Crystal, Symmetry, System, Method, Remark, ω_max(Γ) [cm^-1]
MgBi2HfO6, "R3, No. 146", under +1.5% shear between [11-20] and [0001], r2SCAN meta-GGA, without LO-TO splitting, 696